Simulation summary

compound; symmetry; method; remark; energy of mixing from AgInO2 and AgInS2 in the R-3m structure [meV/atom]
Ag2In2SO3; Pm; PBEsol; doubtful: the cell and its end members may not have kept one structure; 77.22